First-principles data

| Formula | Space group | System | Functional | Remark | Surface energy per unit area [J/m2] | lab value |
|---|---|---|---|---|---|---|
| PtCs₂F₄Cl₂ | I4/mmm | (100) facet, 7.0 Å film | r2SCAN meta-GGA | - | 0.2 | - |
| Sc₃Se | Cmcm | (001) facet, 4.2 Å film | DFT-LDA | doubtful: it includes the strain energy of another functional's geometry | 1.7 | - |
| RhRu₅ | C2/m | (100) facet, 9.4 Å film | DFT (PBEsol) | - | 3.4 | - |
| AuFeSb₄ | P2₁/c | (010) facet, 12.8 Å film | DFT (PBEsol) | - | 0.7 | - |
| Al₃Nb₅ | I4/mcm | (101) facet, 6.8 Å film | HSE06 hybrid DFT | doubtful: it includes the strain energy of another functional's geometry | 2.3 | - |
| Pd₅Rh | Cmmm | (010) facet, 17.4 Å film | DFT (PBEsol) | - | 1.9 | - |
| InNiY | P6̄2m | (101̄0) facet, 19.1 Å film | r2SCAN+rVV10 | - | 1.7 | - |
| KTlCl4 | I41/a | (001) surface, 15.1 Å film | DFT (PBEsol) | - | 0.1 | - |
| RuSc₄Mg₃ | P4/mmm | (110) facet, 11.4 Å film | r2SCAN meta-GGA | - | 1.3 | - |
| Hf₃ZrC₂Sn₂ | P3m1 | (112̄0) facet, 8.3 Å film | PET-MAD-S 1.6 (machine-learned potential) | - | 2.2 | - |
| ZnSe | Pmmn | (100) facet, 6.0 Å film | PET-OMat-S+D3(BJ) (machine-learned potential) | - | 0.5 | ZnSe (F-43m): surface energy = 0.6 J/m² ((110) face, fracture energy, fracture experiments) |
| Cu₂RhMg₃ | P4/mmm | (110) facet, 11.1 Å film | HSE06 hybrid DFT | doubtful: it includes the strain energy of another functional's geometry | 1.3 | - |
| hexagonal YH₃O₃ | P6₃/m | (0001) facet, 5.2 Å film | vdW-DF3-opt1 | doubtful: it includes the strain energy of another functional's geometry | 0.9 | - |
| Sn₆AuNi | C2/m | (100) facet, 9.4 Å film | optPBE-vdW | doubtful: it includes the strain energy of another functional's geometry | 0.6 | - |
| MoVC2 | P-3m1 | (10-10) surface, 9.9 Å film | r2SCAN+D3(BJ)-ATM | - | 2.4 | - |
| Pd₈Mo | I4/mmm | (110) facet, 5.8 Å film | DFT (PBEsol) | - | 1.8 | - |
| CdKRbO₂ | I4mm | (110) facet, 11.3 Å film | HSE06 hybrid DFT | - | 0.1 | - |
| Sn₃PtIr₂La₃ | P6̄2m | (101̄0) facet, 19.4 Å film | r2SCAN+SOC | doubtful: it includes the strain energy of another functional's geometry | 1.1 | - |
| NbSr₂O₄ | I4/mmm | (100) facet, 8.0 Å film | HSE06 hybrid DFT | doubtful: it includes the strain energy of another functional's geometry | 0.9 | - |
| InGa3AlP5 | Cm | (010) surface, 3.9 Å film | r2SCAN meta-GGA | - | 0.7 | - |
| CoNi2 | P-3m1 | (0001) surface, 18.0 Å film | rVV10 | doubtful: it includes the strain energy of another functional's geometry | 2.1 | - |
| In4SnTe5 | I4/mmm | (100) surface, 8.8 Å film | DFT (PBEsol) | - | 0.3 | - |
| Zr2AuB2 | Cmmm | (110) surface, 9.1 Å film | optB88-vdW | doubtful: it includes the strain energy of another functional's geometry | 2.6 | - |
| InCoSc₃ | P6₃/mmc | (101̄0) facet, 5.9 Å film | r2SCAN+rVV10 | doubtful: it includes the strain energy of another functional's geometry | 1.2 | - |